- tetragonal HfNb2Mo [P4/mmm]: PBEsol lowest zone-center optical phonon frequency (negative if imaginary) 103.4 cm⁻¹